Simulation summary

At the hybrid DFT (HSE06) level, rhombohedral Pb2O3 in R3c, #161 shows a theoretical energy gap of 1.19 eV.
According to DFT (r2SCAN), triclinic Al23GdGeSi5O48 in P1, #1 has a theoretical energy gap of 4.31 eV.
At the hybrid DFT (HSE06) level, rock-salt MgS shows a theoretical energy gap of 3.83 eV.
According to HSE06+D3, Ca5Cd4O8(OH)F in P-3m1 has a theoretical energy gap of 3.66 eV.
According to DFT (r2SCAN), tetragonal Nb3Ta4Ba2O8S2 in I4/mmm, #139 has a theoretical energy gap of 0.00 eV.
At the G0W0 with spin-orbit coupling level, cubic PtP4F12 in I-43m, #217 shows a theoretical energy gap of 8.23 eV.
At the hybrid DFT (HSE06) level, monoclinic Al3BiTe6 in C2/m, #12 shows a theoretical energy gap of 1.22 eV.
At the DFT (r2SCAN) level, orthorhombic Cu3La4Ba8O6N6 in Immm, #71 shows a theoretical energy gap of 0.00 eV.
According to HSEsol, LiMg15Ge16Sb31S in P1 has a theoretical energy gap of 0.78 eV.
According to r2SCAN+rVV10, trigonal CaCsGeTe3 in P-31m, #162 has a theoretical energy gap of 1.83 eV.
At the hybrid DFT (HSE06) level, monoclinic NiCs2Te3 in P2_1/m, #11 shows a theoretical energy gap of 1.37 eV.
At the DFT (r2SCAN) level, Li2MgZrO4 in Imm2 shows a theoretical energy gap of 3.74 eV.
At the HSEsol level, Tl2TiO3 in P-1 shows a theoretical energy gap of 2.24 eV.
According to hybrid DFT (HSE06), MgAl6SiAs8 in Pmn21 has a theoretical energy gap of 1.94 eV.
At the DFT-PBEsol level, tetragonal InP in P4_2/mnm, #136 shows a theoretical energy gap of 0.71 eV. Measurements on InP (phase not stated) find a band gap of 1.34 eV (direct, optical).
At the r2SCANh level, tetragonal InPtBaKTe4 in I4/mcm, #140 shows a theoretical energy gap of 1.65 eV.